Within r2SCAN+U, Y3VO6 (Cmc21, no. 36) is found to have a density of 5.13 g/cm³ and an energy above competing phases of 70 meV/atom.
Within r2SCAN, NiAgSn2 (P-3m1) is found to have a shear modulus of 37 GPa and a Young's modulus of 97 GPa.
Within r2SCAN, Sc2V3O8 (C2/m, no. 12) is found to have a bulk modulus of 145 GPa.
Ta5Se2 (I4/mmm, no. 139) was studied in rev-vdW-DF2, where its net magnetic moment equals 0.00 μB per atom.
chalcopyrite CuGaTe2 (I-42d) (temperature: 300, carriers: holes, doping: 19) was studied in strained cells' stresses (r2SCAN+rVV10), where its longitudinal modulus, as AMSET was given it equals 96 GPa.
Within r2SCAN, a dilute P solute in Ti2V2C3 (C2/m) is found to have a heat of solution of P on C's site of 0.39 eV, a heat of solution of P on C's site at saturation of 2.74 eV and a change of volume by one atom of P on C's site of 10.5 Å³.
PSe (Pbcn, no. 60) was studied in r2SCAN+D4, where its volume equals 24.1 Å³ per atom.
Within r2SCAN+rVV10, a neutral Cl-site vacancy (VCl) in BiAuCl6 (P-1, no. 2) (Cl-rich) is found to have a formation energy of 1.69 eV.
Within PBEsol, LaRhGe3 (I4mm) is found to have a bulk modulus of 109 GPa.
Within HSE06, Cr2TiO5 (C2/c, no. 15) is found to have a formation energy of -2.62 eV per atom.
MgAl2Te4 (R-3m, no. 166) was studied in HSE06, where its calculated least direct gap equals 1.39 eV and its calculated band gap with spin-orbit coupling equals 1.11 eV.
LaHg5 (P-62m, no. 189) was studied in r2SCAN, where its volume equals 25.4 Å³ per atom.
Na4P2S6 (C2/m, no. 12) was studied in HSE06, where its calculated least direct gap equals 4.20 eV.
Within r2SCAN, Mn4RhS8 (C2/m, no. 12) is found to have a bulk modulus of 59 GPa.
Within r2SCAN, interstitial B (B_i) in ZrAl3-type MgPd3 is found to have a binding energy of one added B atom of 1.58 eV, a volume that one added B atom takes up of 9.7 Å³ and a change of the cell's net moment with one B atom added of 0.00 μB.
A (121)-oriented surface of La4Sb3S (P2/c, no. 13) was studied in r2SCAN, where its surface energy equals 0.54 J/m².
Interstitial Mg (Mg_i) in Sc5S7 (C2/m, no. 12) was studied in r2SCAN, where its volume that one added Mg atom takes up equals 15.3 Å³ and its change of the cell's net moment with one Mg atom added equals 0.00 μB.
Within r2SCAN+rVV10, pyrochlore Y2Ir2O7 is found to have a largest atomic moment of 0.50 μB, a magnetisation of 0.18 T, a size of the spin polarisation at Fermi level of 85 % and a lead of parallel spins over the best other order of 7 meV per magnetic atom.
Within r2SCAN+rVV10, interstitial Cl in Zn2TeSe (R3m) (remark: with the framework broken) is found to have a binding energy of one added Cl atom of -0.89 eV.
Hf2CBi (P63/mmc, no. 194) was studied in r2SCAN, where its net magnetic moment equals 0.00 μB per atom.
Within r2SCAN, interstitial H (H_i) in Mg5Pd (P-62m, no. 189) (remark: in a cell of 12 atoms) is found to have a binding energy of one added H atom of 0.05 eV and a volume that one added H atom takes up of 2.2 Å³.
A (110)-oriented surface of LaTaON2 (Fmmm, no. 69) was studied in r2SCAN, where its surface energy equals 1.36 J/m².
AgBiOTe (P4/nmm, no. 129) was studied in HSE06, where its calculated least direct gap equals 1.04 eV.
Within r2SCAN, a (01-1)-oriented surface of LiSmW2O8 (P-1, no. 2) is found to have a surface energy of 0.62 J/m².
Within HSE06, ordered ZnSe0.75S0.25 (R3m, no. 160) is found to have a calculated least direct gap of 2.52 eV.
CsLa2CuSe4 (Cmcm) was studied in r2SCAN+rVV10, where its density equals 5.47 g/cm³, its energy above competing phases equals -14 meV/atom and its cohesive energy equals 4.85 eV/atom.
Within r2SCAN+rVV10, Li2GeO3 (Cmc21, no. 36) is found to have a net magnetic moment of 0.00 μB per atom.
Within r2SCAN, HfNiGe (Pnma, no. 62) is found to have a density of 11.33 g/cm³, an energy above competing phases of 37 meV/atom, a cohesive energy of 5.73 eV/atom and a states at Fermi level of 0.12 per eV per atom.
Within HSE06, a neutral W vacancy in Mn3WO6 (R-3) is found to have a change of the net moment by a vacancy of 6 μB.
Within r2SCAN, orthorhombic CuS is found to have a density of 4.74 g/cm³, an energy above competing phases of 8 meV/atom, a cohesive energy of 3.71 eV/atom and a states at Fermi level of 0.28 per eV per atom. Experiment gives CuS (P63/mmc) a density of 4.6 g/cm³ (288 to 298 K) and a cohesive energy of 668 kJ/mol, or 3.46 eV per atom (heats of formation).
Within PBEsol, UCo3Si2 (C2/m, no. 12) is found to have a volume of 13.1 Å³ per atom.
Within r2SCAN+rVV10, a (213)-oriented surface of kesterite Ag2ZnSnTe4 (remark: may be polar) is found to have a surface energy of 0.48 J/m².